With GGA-PBEsol, we obtain for the (010) surface plane of orthorhombic As2 Pd3 (space group Ibam, no. 72) (thickness t = 20.5 Å) an electron work function of 4.63 eV.

With r²SCAN, we obtain for tetragonal Ca4 Sr3 Zn1 (space group P4/mmm, no. 123) a volume per atom of 42.6 Å³/atom.

With HSE, we obtain for a neutral francium monovacancy (V_Fr) in tetragonal As1 F5 Fr2 O1 (space group I4mm, no. 107) (36-site supercell, all Δμ = 0 relative to the elemental phases) (remark: doubtful: it includes the strain energy of another functional's geometry) a defect formation enthalpy ΔH_f of 5.57 eV.

Calculations on neutral aluminum on the cobalt site (Al_Co) in tetragonal Al3 Co2 Ir1 (space group P4/mmm, no. 123) (24-atom supercell) with optB88-vdW yield a D(E) averaged from about 0.4 eV below to about 0.4 eV above E_F of 0.396 states/eV per atom, a spin polarization near E_F of 6.72 %, a net spin magnetisation per cell of 1.501 Bohr magnetons and a highest spin moment of any atom of 0.376 Bohr magnetons.

Calculations on a neutral titanium monovacancy (V_Ti) (site 2 of 2) in monoclinic ordered Hf0.2Ti0.8C (space group C2/m, no. 12) (30-site supercell, all Δμ = 0 relative to the elemental phases) with GGA-PBEsol yield a defect formation enthalpy ΔH_f of 9.24 eV.

Calculations on the (110) surface plane of tetragonal Ti1 V2 (space group I4/mmm, no. 139) (thickness t = 4.3 Å) with GGA-PBEsol yield a D(E) averaged from about 0.2 eV below to about 0.2 eV above E_F of 1.736 states/eV per atom.

Calculations on the (100) surface plane of tetragonal La1 P1 Sc1 (space group I4/mmm, no. 139) (thickness t = 8.3 Å) with HISS+SOC (remark: doubtful: it includes the strain energy of another functional's geometry) yield a surface energy γ of 1.02 J/m².

Calculations on a neutral Xe interstitial in BaMgAgGa (space group R3m) (32-atom cell) with r²SCAN yield a D(E) averaged from about 0.4 eV below to about 0.4 eV above E_F of 0.527 states/eV per atom.